rev-vdW-DF2 run on amorphous SiO2 with 4.1 OH per nm², band of the rock of CH3 bonded to C (mixed with the N-C stretch of CH2 bonded to C and N; C-C stretch of CH3 bonded to C; the 2nd highest in wavenumber of 3 such; one mode per cell) at the reacting site before the step O-H* + O-Hf(NEtMe)3* → (O)2Hf(NEtMe)2* + HNEtMe (earlier: Hf(NEtMe)4 binds at O-H and loses NEtMe as HNEtMe), 1.5 nm² cell (remark: such values missed their lab check in r2SCAN+rVV10; one small patch, and a learned potential made the glass) finished: harmonic normal-mode frequency = 876 cm⁻¹
rev-vdW-DF2 run on clean Ir(111), band of the rock of CH3 bonded to C (the 3rd highest in wavenumber of 3 such; 4 modes per cell) at the reacting site before the step ZnEt* → Zn* + Et* (earlier: ZnEt2 dissociates at its bond to Et), 1.0 nm² cell (remark: such values missed their lab check in r2SCAN+rVV10) finished: ω_harm (intensity-weighted mean) = 916 cm⁻¹
RPBE at r²SCAN's lattice run on A-type La2O3, N–Si complex (N_{O}–Si_{La}), charge 0, at a 4-fold site of O, C1 but nearly Cs symmetry, local vibrational mode: the 2nd highest of 5 (remark: its lab check passed, but had no case like this) finished: mode frequency (harmonic) = 765 cm⁻¹
r²SCAN+rVV10 run on (0001) face of beta-Si3N4 carrying 6.0 NH2 sites and 6.0 NH sites per nm², band of the twist of NH2 bonded to Hf and Si (mixed with the wag of NH2 bonded to Hf and Si; the higher in wavenumber of 2 such; one mode per cell) at the reacting site after the step N-HfCl(NH2)2* + NH3 → N-Hf(NH2)3* + HCl (earlier: HfCl4 binds at N-H and loses Cl as HCl, then NH3 replaces the grafted group's Cl with NH2, releasing HCl (twice)), 1.5 nm² cell (remark: such values missed their lab check in r2SCAN+rVV10; the product may have lower forms) finished: harmonic normal-mode frequency = 1033 cm⁻¹
RPBE at r²SCAN's lattice run on 3C-SiC (F-43m, no. 216), vacancy–H complex (v_{C}–H_{i}), 3C polytype, charge +1, Cs but nearly C2v symmetry, local vibrational mode: the highest of 2, mainly a stretch of Si-H (remark: rough, as the stretch pulls hard on its neighbours) finished: vibrational wavenumber in the harmonic approximation using a cell with 90 sites and a single k point = 1541 cm⁻¹
PBEsol run on hydroxylated m-HfO2(-111) with 2.3 terminal and 2.3 bridging OH groups per nm², band of the Mo-O stretch of O bonded to Mo (one mode per cell) at the reacting site after the step O-H* + MoF6 → O-MoF5* + HF, 1.3 nm² cell (remark: such values missed their lab check in r2SCAN+rVV10; other bonds also changed, which the equation doesn't show; the product may have lower forms) finished: harmonic normal-mode frequency = 983 cm⁻¹
r²SCAN+rVV10 run on H-covered Si(001)-2×1, band of the Si-H stretch of SiH bonded to three Si (one mode per cell) at the reacting site before the step H* + H* → H2(g) (at neighbouring atoms of two dimers in one row (Si-H and Sn-H)), 2.4 nm² cell finished: harmonic normal-mode frequency = 2154 cm⁻¹, anharmonic frequency (Morse estimate) = 2073 cm⁻¹, harmonic freq. (deuterated, H → D) = 1550 cm⁻¹